Computed values

According to HSE06 (relaxed in HSE06) + transition-state theory with r2SCAN prefactors, a-In-Zn-O (In:Zn = 2:1) containing an H_i defect (mean value over the sites) (remark: a learned potential made the glass; not checked against measurements; in r2SCAN it would probably ionise first at some sites; a larger cell would probably lower r2SCAN's barrier at some sites) has a log10 of the jump rate in Hz at 100 °C, lowest-barrier H hop between metal neighbours, charge state -1 of 0.2, a log10 of the jump rate in Hz at 250 °C, lowest-barrier H hop between metal neighbours, charge state -1 of 3.9 and a log10 of the jump rate in Hz at 400 °C, lowest-barrier H hop between metal neighbours, charge state -1 of 6.0.